Computed values

amorphous HfO2 with 6.7 OH per nm², surface Hf atom (bonded to 6 O, and to Cl of the adsorbate; 3.2 Å below the adsorbate-free surface's top heavy atom) beside reacted SiCl4 (split into Cl3Si (on O) and Cl (on Hf)), coverage 0.84 per nm²
functional: r²SCAN ΔSCF on r²SCAN+rVV10 geometries
remark: its lab check passed, but had no case like this; one small patch, and a learned potential made the glass; other products may be lower; less sure for a transition metal in a compound
binding energy offset of the hafnium 4f7/2 photoemission peak from the substrate's own peak: 0.33 eV
initial-state contribution to the Hf 4f7/2 core-level shift relative to the substrate peak: 0.30 eV
screening component of the substrate-referenced hafnium 4f7/2 binding-energy shift: 0.03 eV